Calculated properties

CaSmAlO₄ [I4mm], (101) face; r²SCAN; surface formation energy: 1.58 J/m²
Zn₃Mo₂O₉ [P2₁/m]; r²SCAN+rVV10; B0: 54 GPa
CdSn2As2 [R-3m], neutral Cd vacancy, Cd-rich; r²SCAN+rVV10; defect formation energy: 0.32 eV
Sc4C3 [I-43d], B on C's site; a hydrogen-like model (on r²SCAN+rVV10's band mass) (remark: a hydrogen-like estimate); deepest defect level measured from the nearest band edge: 0.00 eV; acceptor transition level of the dopant relative to the valence-band maximum: 0.00 eV
YZr₅N₄ [C2/m], (401) face; r²SCAN; work function φ: 3.42 eV
Ir₃Si [I4/mcm]; r²SCAN; calculated density: 18.32 g/cc; ΔE vs. competing phases: 28 meV per atom; cohesive energy: 6.88 eV per atom; N(EF): 0.58 per eV per atom; vs observed: density = 18.52 g/cm³ (SeTl type)
pyrochlore bismuth platinate; the study of doping limits (r²SCAN, against HSE06's band edges); n-type doping limit below the conduction band minimum: 0.69 eV; p-type doping limit relative to the valence band maximum: 0.99 eV
ScRh₃Ga₂ [Cmmm]; RPBE (remark: −1.59 eV on another face); DFT-RPBE CO adsorption energy: -1.30 eV
CdInAsS [R3m]; r²SCAN; calculated density: 5.14 g/cc; ΔE vs. competing phases: 20 meV per atom; cohesive energy: 2.89 eV per atom
BaMg2Sb2 [P-3m1]; an optimally tuned hybrid (PBE-based); tuned short-range Hartree–Fock exchange fraction: 31.3 %; spread of the Wannier function used for tuning: 4.25 Å²
Tl₂Cu₂Zr₃Se₈ [C2/m]; HSE; calculated direct band gap: 1.23 eV
YRu₂SiC [Cmcm], (111) face; r²SCAN; surface formation energy: 2.08 J/m²